First-principles data

| compound | symmetry | system | theory | remark | result |
|---|---|---|---|---|---|
| Al4CoPt3 | R3 | - | PBEsol | - | longitudinal sound velocity v_l (polycrystalline) 5.056 km/s; aggregate shear-wave velocity V_S 2.505 km/s; elastic Debye temperature θ_D 348.6 K |
| ordered W1.5Mo1.5Al | R32 | - | r2SCAN | - | mean density of states in a window of roughly ±0.2 eV centred on E_F 0.426 states/eV per atom |
| Ba4TeSeH4 | Cmmm | - | PET-MAD-S 1.6+D3(BJ) (machine-learned potential) | - | arithmetic mean of the Voigt and Reuss shear moduli 20.97 GPa; VRH Young's modulus 52.19 GPa; maximum zone-centre phonon frequency ω_max of the modelled cell 920.1 cm-1; excess enthalpy over a mechanical mixture of I4/mmm Ba2TeH2 and I4/mmm Ba2SeH2 11.03 meV per atom; Poisson's ratio ν_H in the Hill approximation 0.244; longitudinal sound velocity v_l (polycrystalline) 3.514 km/s |
| ordered SnPtS3.5Te0.5 | Cm | neutral S vacancy defect (site 5 of 5), vs. pure elements, 24 atoms/cell | vdW-DF-C09 | doubtful: it includes the strain energy of another functional's geometry | formation energy 2.5 eV |
| AsCNbTi (11-20) surface | P-6m2 | 8.1 Å thin film | rMS-RPBEl | - | mean density of states in a window of roughly ±0.2 eV centred on E_F 0.460 states/eV per atom |
| HfPt2S2Se4 | C2/m | free-standing 2D crystal, 1 monolayer | SevenNet-l3i5+D3(BJ) (machine-learned potential) | - | cleavage energy E_cl 0.6 J m⁻² |
| As2Sr3 | Immm | - | r2SCAN+rVV10 | - | cell volume per atom 40 A^3/atom |
| MoPt5 | - | (010)-cut slab, about 12 Å thick, with gold in place of the outermost platinum | HSE06 | - | calculated energy band gap 0.0 eV |
| Zr2Ni12Si7 | P-3 | As substituting for Si (6-fold site), 1 in 14 | r2SCAN+SOC | - | mean density of states in a window of roughly ±0.4 eV centred on E_F 0.520 states/eV per atom |
| Al4Ni3Ru2Ti | P4mm | - | r2SCAN | - | a 2.993 angstrom; length of lattice vector c 14.21 angstrom; density 6.964 g/cc; mean distance to the closest neighbouring atom 2.523 angstrom; shortest interatomic distance d_min 2.497 angstrom |
| S4Sc3 | P-1 | Te substituting for S (5-fold site), on 1 of 16 sublattice sites | rMS-RPBEl | - | mean density of states in a window of roughly ±0.4 eV centred on E_F 0.312 states/eV per atom |
| FeLa2LiO6 | R-3 | Sr substituting for La, on 1 of 8 sublattice sites | PBEsol | not the ground state | net spin magnetic moment per cell 13 μB; max. atomic spin moment m_s 2.210 μB |
| ordered BiSbSe1.5Te1.5 | - | neutral Sb on the Te site (6-fold site) in a sheet, 20-atom supercell | TASK | - | net spin magnetic moment per cell 1 μB; max. atomic spin moment m_s 0.163 μB |
| ScPd2Cu | I4/mmm | (100) surface, 8.0 Å film | HSEsol | - | calculated energy band gap 0.0 eV |
| Co8Ta | I4/mmm | neutral Co vacancy defect (next to 10 Co and 2 Ta), tantalum-rich, 27 atoms/cell | r2SCAN | - | formation energy 1.4 eV |
| C3Ge7Si4 | Cm | N substituting for C (site 1 of 3), on 1 of 9 sublattice sites | LDA | - | mean density of states in a window of roughly ±0.4 eV centred on E_F 0.101 states/eV per atom |
| BiSe3Sn | P21/m | - | r2SCAN | - | E_f -0.4 eV/atom |
| Hf4PdPt | P4/mmm | - | mTASK | - | mean density of states in a window of roughly ±0.4 eV centred on E_F 0.514 states/eV per atom |
| Al2B2CrMn | C2/m | - | TM | doubtful: it includes the strain energy of another functional's geometry | excess enthalpy over a mechanical mixture of Cmmm MnAlB and Cmmm CrAlB 0.913 meV per atom |
| Hf3Zr2TiAg6 | Cmm2 | - | r2SCAN | - | aggregate shear-wave velocity V_S 2.284 km/s; elastic Debye temperature θ_D 284.3 K |
| AlCo5MoPt | Amm2 | neutral Co on the Mo site, vs. pure elements, 32 atoms/cell | PET-OMat-S (machine-learned potential) | - | formation energy 0.4 eV |
| In3Ga2Te5 | I4/mmm | (110) surface, 9.1 Å film | HSE12 | doubtful: it includes the strain energy of another functional's geometry | surface formation energy 0.2 J m⁻² |
| MgPt2Y (110) surface | P4/mmm | 7.3 Å thin film | TM | doubtful | mean density of states in a window of roughly ±0.2 eV centred on E_F 0.306 states/eV per atom |
| Co3NiAl3 | R3m | (11-20) surface, 4.0 Å film | PBEsol | - | mean density of states in a window of roughly ±0.2 eV centred on E_F 1.275 states/eV per atom; spin polarization near the Fermi level -60.34 %; max. atomic spin moment m_s 1.631 μB |